Computed values

scheelite-type lithium ytterbium fluoride
functional: r2SCAN meta-GGA
rms vibrational amplitude of lithium along a single axis at T = 298 K: 0.113 Å
rms vibrational amplitude of ytterbium along a single axis at T = 298 K: 0.074 Å
rms vibrational amplitude of fluorine along a single axis at T = 298 K: 0.102 Å

HoOF [R-3m]
functional: HSE06 hybrid DFT
high-frequency dielectric constant ε∞: 3.11
refractive index n: 1.76
optical birefringence: 0.053
below-gap reflectance: 0.077
clamped-ion polarisability: 3.78 Å³ per formula unit
experimental value: HoOF (phase not stated): refractive index 1.785 (at 589 nm)

PtSiS [Pca21]
functional: r2SCAN meta-GGA
E_f: -0.8 eV/atom

Se4SiZn2 [I-42m]
functional: r2SCAN meta-GGA
average on-site IFC (Zn): 95 N/m
average on-site IFC (Si): 247 N/m
average on-site IFC (Se): 142 N/m